Relaxed structures from a DFT study of the gas-phase protolysis Mo(NH2)Cl4 + NH3 → Mo(NH2)2Cl3 + HCl

They can include metastable forms and fragments. Learned potentials proposed many of the starting structures.

The reactants' complex (4 Cl, 5 H, 1 Mo and 2 N atoms, doublet), relaxed in ωB97X-D3(BJ):
12
pbc="F F F"
Mo 0.083 0.139 -0.329
Cl -1.328 1.823 0.351
Cl -1.698 -0.989 -1.274
Cl 1.273 -1.832 -0.228
Cl 1.884 1.266 0.58
N 0.575 0.756 -2.031
H 0.065 0.523 -2.876
H 1.383 1.347 -2.197
N -0.499 -0.659 1.763
H -0.937 -1.57 1.669
H -1.14 -0.034 2.242
H 0.337 -0.769 2.329
